Simulation summary

CoCp2 adsorbed on bare RuAl(110), 1.00 intact molecules per nm²; r2SCAN+rVV10 (remark: partly dissociated, with a bond stretched by over 18%; at best metastable, as a reacted form is lower in r2SCAN+rVV10); adsorbate net charge from Bader analysis -1.45 e; work function change upon adsorption -1.10 eV; adsorbate spin magnetic moment from Hirshfeld partitioning (absolute value) 1.02 μB
SiCl2CH3* on Co/Si-terminated CoSi2(110); rev-vdW-DF2; q_ads (Bader) -0.11 e; work function change upon adsorption at one adsorbate per 1.21 nm² -0.09 eV; ω_max of the adsorbate (harmonic) 3031 cm⁻¹